Calculations on a neutral V_{O} center (site 4 of 4) in HFeO₂ in No. 1 (32-atom cell) with r²SCAN+rVV10 yield a net spin magnetisation per cell of 0.000 Bohr magnetons and a largest on-site spin moment of 3.950 Bohr magnetons.
With DFT-HSE06, we obtain for a neutral O vacancy in Ba2ZrCrO6 in I4/mmm (30-atom cell) a net spin magnetisation per cell of 8 Bohr magnetons and a largest on-site spin moment of 2.432 Bohr magnetons.
Calculations on a Pb_{Sb} center in zirconium iron antimonide Zr₅FeSb₃ in No. 193 (1 in 12) with DFT-PBEsol (remark: doubtful: the cell may not be fully relaxed) yield a net spin magnetisation per cell of 3.258 Bohr magnetons and a largest on-site spin moment of 1.154 Bohr magnetons.
With AM05, we obtain for a neutral H interstitial in FrNaH2 in P4/nmm (32-atom cell) (remark: doubtful: the cell's symmetry or starting geometry may have kept it from a lower structure) a net spin magnetisation per cell of 1 Bohr magnetons.
Calculations on a Sb_{Ge} center in orthorhombic CuGeO₃ (25% Sb) with DFT (LDA) (remark: not the ground state; doubtful) yield a net spin magnetisation per cell of 0.001 Bohr magnetons and a largest on-site spin moment of 0.000 Bohr magnetons.
With r²SCAN+rVV10, we obtain for a Fe_{Si} center (site 1 of 2) in Y₂Si₂O₇ in No. 11 (1 in 8) a net spin magnetisation per cell of 4 Bohr magnetons and a largest on-site spin moment of 2.953 Bohr magnetons.
With vdW-DF2, we obtain for a neutral Nbᵢ center in Cs₅Nb₂S₄Br₉ in No. 71 (40-atom cell) a net spin magnetisation per cell of 1 Bohr magnetons and a largest on-site spin moment of 0.317 Bohr magnetons.
With DFT-r2SCAN, we obtain for a Ni_{Zn} center in wurtzite ZnTe (1 in 18) a net spin magnetisation per cell of 2 Bohr magnetons and a largest on-site spin moment of 1.211 Bohr magnetons.